formula & space group & system & method & remark & result & lab value \\
\hline
tetragonal Ta$_{8}$Pd & I4/mmm, No. 139 & - & PBEsol & - & density of electronic states g(E) within roughly 0.2 eV on either side of the Fermi level 0.749 states/eV per atom; Voigt–Reuss–Hill shear modulus 76.57 GPa; E$_{VRH}$ 205.0 GPa; C$_{11}$ 301.4 GPa; C$_{12}$ 173.8 GPa; C$_{13}$ 167.0 GPa & - \\
tetragonal SrNbO$_{3}$ & P4/mbm, No. 127 & - & r2SCAN & - & density of electronic states g(E) within roughly 0.2 eV on either side of the Fermi level 0.247 states/eV per atom; ΔE relative to I4/mcm -4.21 meV per atom & - \\
hexagonal Na$_{2}$AgInSe$_{2}$ & P$\bar{6}$m2, No. 187 & same cell size and shape as Na$_{2}$AgAuSe$_{2}$ & MS2 & - & density of electronic states g(E) within roughly 0.2 eV on either side of the Fermi level 0.277 states/eV per atom & - \\
orthorhombic Mn$_{2}$B$_{2}$Si & Cmmm, No. 65 & (001) biaxial strain, ε = -2.4% & PBEsol & - & density of electronic states g(E) within roughly 0.2 eV on either side of the Fermi level 0.619 states/eV per atom; E$_{strained}$ − E$_{unstrained}$ 20.48 meV per atom; average in-plane stress (tensile positive) -16.34 GPa & - \\
Y3PdIn2 & P-3m1 & - & r2SCAN & - & density of electronic states g(E) within roughly 0.2 eV on either side of the Fermi level 0.634 states/eV per atom & - \\
CdZnGe2Bi4 & I-4 & - & r2SCAN+SOC & - & density of electronic states g(E) within roughly 0.2 eV on either side of the Fermi level 0.131 states/eV per atom & - \\
Au4AgSn3 & Pmm2 & - & LDA & - & density of electronic states g(E) within roughly 0.2 eV on either side of the Fermi level 0.389 states/eV per atom & - \\
Ti3Nb3Ir2 & R32 & - & OFR2 & - & density of electronic states g(E) within roughly 0.2 eV on either side of the Fermi level 0.756 states/eV per atom & - \\
hexagonal ScPt$_{2}$Ga & P6$_{3}$/mmc, No. 194 & - & r2SCAN & - & density of electronic states g(E) within roughly 0.2 eV on either side of the Fermi level 0.555 states/eV per atom & - \\
Cr3N & P6322 & -4.5% biaxial strain in the (0001) plane & WC & - & density of electronic states g(E) within roughly 0.2 eV on either side of the Fermi level 0.912 states/eV per atom & - \\
hexagonal Ta$_{4}$InGeN$_{2}$ & P$\bar{6}$m2, No. 187 & same cell size and shape as V$_{4}$InGeN$_{2}$ & r2SCAN & - & density of electronic states g(E) within roughly 0.2 eV on either side of the Fermi level 0.362 states/eV per atom & - \\
monoclinic PtPdIn & C2/m, No. 12 & - & optB88-vdW & - & density of electronic states g(E) within roughly 0.2 eV on either side of the Fermi level 0.323 states/eV per atom & - \\
tetragonal PtZn$_{3}$ & P4/mmm, No. 123 & - & r2SCAN & - & density of electronic states g(E) within roughly 0.2 eV on either side of the Fermi level 0.264 states/eV per atom; Fermi-surface average of v$_{F}$ 9.080 10⁵ m/s; direction-averaged Drude plasma frequency 7.777 eV; free-carrier plasma energy in the ab plane 7.268 eV; bare c-axis plasma frequency ω$_{p}$,c 8.707 eV; orientation-averaged ρλ product 9.496 10⁻¹⁶ Ω m² & - \\
tetragonal CdGaSn$_{2}$ & P4/mmm, No. 123 & same cell size and shape as InGaSn$_{2}$ & optPBE-vdW & doubtful & density of electronic states g(E) within roughly 0.2 eV on either side of the Fermi level 0.525 states/eV per atom; Fermi-surface average of v$_{F}$ 10.22 10⁵ m/s & - \\
C38-type MnAlGe & - & [001] axis strained by +2%, remaining dimensions unchanged & r2SCAN+rVV10 & - & density of electronic states g(E) within roughly 0.2 eV on either side of the Fermi level 0.325 states/eV per atom; spin polarisation near the Fermi level 48.80 %; maximum local spin moment 2.640 Bohr magnetons; E$_{strained}$ − E$_{unstrained}$ 5.013 meV per atom; tension-positive uniaxial stress 5.092 GPa & unstrained MnAlGe (Cu2Sb type, P4/nmm): ordered moment 1.7 μB (for Mn, M(I) site) \\
orthorhombic Sr$_{2}$Au & Pnnm, No. 58 & (010) biaxial strain, ε = +2.4% & r2SCAN & - & density of electronic states g(E) within roughly 0.2 eV on either side of the Fermi level 0.595 states/eV per atom; E$_{strained}$ − E$_{unstrained}$ 4.016 meV per atom; average in-plane stress (tensile positive) 0.565 GPa & - \\
tetragonal Zr$_{4}$CdAg & P4/mmm, No. 123 & - & LAK & - & density of electronic states g(E) within roughly 0.2 eV on either side of the Fermi level 0.745 states/eV per atom & - \\
tetragonal Zr$_{2}$WIn & P4/mmm, No. 123 & - & MS-PBEl & - & density of electronic states g(E) within roughly 0.2 eV on either side of the Fermi level 0.567 states/eV per atom; Fermi-surface average of v$_{F}$ 4.243 10⁵ m/s & - \\
orthorhombic Ru$_{3}$NiAl$_{4}$ & Pmmm, No. 47 & - & OFR2 & - & density of electronic states g(E) within roughly 0.2 eV on either side of the Fermi level 0.524 states/eV per atom & - \\
cubic MgYCu$_{4}$ & F$\bar{4}$3m, No. 216 & same cell size and shape as MgYCo$_{4}$ & PBEsol & - & density of electronic states g(E) within roughly 0.2 eV on either side of the Fermi level 0.467 states/eV per atom & - \\
Cu2MoBr6 & R-3 & -2.4% biaxial strain in the (0001) plane & r2SCAN+D3(BJ) & - & density of electronic states g(E) within roughly 0.2 eV on either side of the Fermi level 0.521 states/eV per atom; spin polarisation near the Fermi level 98.00 %; maximum local spin moment 1.972 Bohr magnetons; E$_{strained}$ − E$_{unstrained}$ 6.915 meV per atom; average in-plane stress (tensile positive) -1.965 GPa & - \\
tetragonal Ca$_{2}$ScAg$_{3}$ & P4/mmm, No. 123 & - & HSEsol & - & density of electronic states g(E) within roughly 0.2 eV on either side of the Fermi level 0.515 states/eV per atom & - \\
W8Hg & I4/mmm & +3.6% uniaxial strain along [001], other dimensions held & SG4 & - & density of electronic states g(E) within roughly 0.2 eV on either side of the Fermi level 0.769 states/eV per atom; E$_{strained}$ − E$_{unstrained}$ 27.60 meV per atom; tension-positive uniaxial stress 14.73 GPa & - \\
HgRhNiIn & F-43m & - & HSE06 & - & density of electronic states g(E) within roughly 0.2 eV on either side of the Fermi level 0.482 states/eV per atom; Fermi-surface average of v$_{F}$ 5.871 10⁵ m/s; C$_{11}$ 113.0 GPa; C$_{12}$ 169.2 GPa; C$_{44}$ 67.63 GPa & - \\
Gd3GaC & Pm-3m & - & HSE06 & - & density of electronic states g(E) within roughly 0.2 eV on either side of the Fermi level 0.268 states/eV per atom; spin polarisation near the Fermi level -26.84 %; maximum local spin moment 7.023 Bohr magnetons & - \\
CdNbCu4 & F-43m & - & HSE06 & - & density of electronic states g(E) within roughly 0.2 eV on either side of the Fermi level 0.595 states/eV per atom & - \\
tetragonal YCo$_{2}$Ge$_{2}$ & I4/mmm, No. 139 & (001) biaxial strain, ε = -1.5% & WC & - & density of electronic states g(E) within roughly 0.2 eV on either side of the Fermi level 0.547 states/eV per atom & - \\
rhombohedral Rh & R$\bar{3}$m, No. 166 & - & LDA & - & density of electronic states g(E) within roughly 0.2 eV on either side of the Fermi level 1.425 states/eV per atom; Fermi-surface average of v$_{F}$ 4.237 10⁵ m/s & - \\
tetragonal TaRhNi$_{2}$ & P4/mmm, No. 123 & - & HSE06 & - & density of electronic states g(E) within roughly 0.2 eV on either side of the Fermi level 0.172 states/eV per atom; Fermi-surface average of v$_{F}$ 4.435 10⁵ m/s & - \\
trigonal WNbS$_{3}$Te & P3m1, No. 156 & - & r2SCAN & - & density of electronic states g(E) within roughly 0.2 eV on either side of the Fermi level 0.493 states/eV per atom & - \\
tetragonal SrMgPdGe$_{2}$ & I$\bar{4}$m2, No. 119 & - & mBEEF & - & density of electronic states g(E) within roughly 0.2 eV on either side of the Fermi level 0.334 states/eV per atom & - \\
Heusler ZrNi$_{2}$Al & - & - & HSE06 & - & density of electronic states g(E) within roughly 0.2 eV on either side of the Fermi level 0.613 states/eV per atom; Fermi-surface average of v$_{F}$ 4.176 10⁵ m/s & - \\